DFT results

- Co₃Sr₂Sb₄ (space group P-4m2): PET-OMat-S (machine-learned potential) E_form -0.4 eV atom⁻¹